compound; symmetry; theory; result
monoclinic Ba2HfTe4 (barium hafnium telluride); P21/m, No. 11; r2SCAN+rVV10; "electron DOS effective mass 0.76 mₑ; electron effective density of states (Nc) at room temperature 1.7e+19 cm⁻³; energy distance from the lowest conduction band to the next 0.39 eV; effective mass of a hole (m*_h) 0.80 mₑ; valence-band density-of-states effective mass 2.0 mₑ; hole effective density of states (Nv) at room temperature 7e+19 cm⁻³"
FrGeH3; Pmn21; r2SCAN+rVV10; "electron DOS effective mass 1.2 mₑ; electron effective density of states (Nc) at room temperature 3.3e+19 cm⁻³; energy distance from the lowest conduction band to the next 0.01 eV; effective mass of a hole (m*_h) 0.50 mₑ; valence-band density-of-states effective mass 0.51 mₑ; hole effective density of states (Nv) at room temperature 9.1e+18 cm⁻³"
rhombohedral B2O6PbRa; R-3, No. 148; r2SCAN; "electron DOS effective mass 0.88 mₑ; electron effective density of states (Nc) at room temperature 2.1e+19 cm⁻³; energy distance from the lowest conduction band to the next 3.53 eV; effective mass of a hole (m*_h) 5.7 mₑ; valence-band density-of-states effective mass 11 mₑ; hole effective density of states (Nv) at room temperature 9.2e+20 cm⁻³"
Li2Tl3MoF9; P-3m1; r2SCAN+U; "electron DOS effective mass 8.2 mₑ; electron effective density of states (Nc) at room temperature 5.9e+20 cm⁻³; splitting between the lowest CB and the next like-spin CB 2.26 eV; exchange splitting between the conduction band minima of the two spin channels 1.15 eV; effective mass of a hole (m*_h) 6.6 mₑ; valence-band density-of-states effective mass 8.4 mₑ"